According to r2SCAN meta-GGA, Se on Ti's site at the I2 stacking fault on (0001) in Ti (space group P63/mmc) (remark: this method probably overstates the magnetism) has a μ(Se) at the nearest site to the fault plane of 0.00 Bohr magnetons.